r²SCAN predicts that an O atom (bonded to 1 Ga and 3 Zn; 3.60 Å from the defect) at an O vacancy holding two H (charge 0; as two H on metals; the missing O was bonded to 1 Ga and 3 Zn; nearest metals Zn at 1.7 Å, Zn at 1.9 Å, Zn at 2.5 Å, Ga at 3.1 Å and In at 3.4 Å) in amorphous InGaZnO₄ (remark: such values missed their lab check; a learned potential made the glass) has a quadrupole coupling C_Q of ¹⁷O of -2.53 MHz and a field-gradient asymmetry η of 0.79.
HSE06 on r2SCAN geometries gives an O atom (bonded to 1 In, 1 Ga and 2 Zn; 3.90 Å from the defect) at an O vacancy holding one H (charge -1; as H on metal; the missing O was bonded to 1 Ga and 2 Zn; nearest metals Zn at 1.6 Å, Zn at 1.9 Å, Ga at 2.0 Å, Zn at 2.9 Å and Ga at 3.3 Å) in amorphous In-Ga-Zn oxide (In:Ga:Zn = 1:1:2) (remark: such values missed their lab check; a learned potential made the glass; it may ionize in a larger cell; metals trap two of the electrons, and in HSE06 such forms are almost never as stable as charge +1) a quadrupole coupling C_Q of ¹⁷O of 2.92 MHz.
r²SCAN predicts that an O atom (bonded to 2 Ga and 1 Zn; 3.95 Å from the defect) at an O vacancy (charge +2; the missing O was bonded to 1 In and 2 Ga; nearest metals In at 1.8 Å, Ga at 1.9 Å, Ga at 2.2 Å, Ga at 3.5 Å and Zn at 3.7 Å) in amorphous oxide with a metal composition of In:Ga:Zn = 1:2:1 (remark: such values missed their lab check; a learned potential made the glass; includes a lasting rearrangement of the glass) has a quadrupole coupling C_Q of ¹⁷O of 3.24 MHz and a field-gradient asymmetry η of 0.16.